Computed values

[PBEsol+U] Mg2HfO4 (space group C2/m): volume = 12.9 A^3/atom
[DFT (PBEsol)] monoclinic Pd₄AuIn (space group C2/m, no. 12), P = 6 GPa: volume = 15.2 A^3/atom
[MACE-MPA-0 (machine-learned potential)] Sr2AuAs (space group Fm-3m): volume = 28.3 A^3/atom
[DFT-LDA] orthorhombic Cs₂AuAs (space group Cmcm, no. 63), -0.75% (001) biaxial strain (remark: doubtful: it relaxed to a cell whose proportions differ from the given one's by over 8%): volume = 31.7 A^3/atom
[MACE-MPA-0 (machine-learned potential)] Sc2CdGa (space group Fm-3m): volume = 20.8 A^3/atom
[r2SCAN+D3(BJ)] orthorhombic Mg₂HgZnTe₄ (space group Pmm2, no. 25), +0.8% (100) biaxial strain: volume = 32.5 A^3/atom
[AM05] monoclinic InGaAl₂N₄ (space group C2/m, no. 12), P = 7.5 GPa: volume = 9.4 A^3/atom
[HSE06 hybrid DFT] rhombohedral RbCrSe₂ (space group R3m, no. 160): volume = 24.9 A^3/atom
[HSE06 hybrid DFT] Ta4CuAu2 (space group Cmmm): volume = 16.8 A^3/atom
[PET-OMAD-S (machine-learned potential)] hexagonal In₂N (space group P6₃mc, no. 186): volume = 17.2 A^3/atom
[HSE06 hybrid DFT] orthorhombic CoCuAu₈ (space group Cmmm, no. 65) (remark: not the ground state; doubtful): volume = 16.6 A^3/atom
[HSE06 hybrid DFT] IrRhPt4Al6 (space group I4/mmm): volume = 14.1 A^3/atom
[optB88-vdW] orthorhombic NaLi₅TePo₂ (space group Imm2, no. 44) (remark: doubtful: the cell isn't fully relaxed): volume = 26.3 A^3/atom
[PET-MAD-S 1.6 (machine-learned potential)] Cd3Hg2S4Te (space group R3m): volume = 27.4 A^3/atom
[MACE-MPA-0+D3(BJ) (machine-learned potential)] trigonal Li₂H₆PtO₆ (space group P3̄, no. 147), -0.75% (0001) biaxial strain: volume = 7.4 A^3/atom
[SevenNet-0 (machine-learned potential)] NaSrHgBi (space group F-43m): volume = 31.3 A^3/atom